First-principles data

formula & symmetry & case & method & remark & average electron effective mass [m₀] \\
\hline
Ge3Si11 & R3m & +1% uniaxial strain along [0001], other dimensions held & DFT (PBEsol) & doubtful: the gap is so narrow that the bands may be inverted & 0.26 \\